DFT results

Task: estimate the PBEsol result for the band of the Si-Cl stretch of Cl bonded to Si (one mode per cell) at the reacting site after the step SiH3Cl(g) → SiH2Cl* + H* (at the two atoms of one dimer (bare Si and bare Si)) on clean Si(001)-(2×1) surface (2.4 nm² per periodic cell) (remark: the product may have lower forms).
Answer: mean length of the stretching bonds 2.079 Å

Task: estimate the rev-vdW-DF2 result for the band of the Hf-N stretch of N bonded to two C and Hf (mixed with the rock of CH3 bonded to C; skeletal bend at N bonded to two C and Hf; the highest in wavenumber of 3 such; one mode per cell) at the reacting site after the step O-H* + Hf(NEtMe)4 → O-Hf(NEtMe)3* + HNEtMe on amorphous SiO2 with 4.1 OH per nm² (1.5 nm² cell) (remark: one small patch, and a learned potential made the glass; the product may have lower forms).
Answer: mean length of the stretching bonds 2.010 Å

Q: What does rev-vdW-DF2 give for the band of the Si-N stretch of NH bonded to Hf and Si (mixed with the motion of the slab's own bonds; one mode per cell) at the reacting site after the step N-H* + Hf(NMe2)4 → N-Hf(NMe2)3* + HNMe2 on β-Si3N4(0001) with surface densities of 6.0 nm⁻² for NH2 and 6.0 nm⁻² for NH (1.5 nm² per periodic cell) (remark: the product may have lower forms)?
A: The mean length of the stretching bonds is 1.714 Å.